Calculated properties

Calculations on ordered Sn$_{0.2}$Ge$_{0.8}$S$_{0.2}$Te$_{0.8}$ [R3m] (+1.5% equibiaxial strain in (11-20)) with rev-vdW-DF2 (remark: doubtful) yield a hole conductivity effective mass (directional harmonic mean) of 0.221 mₑ.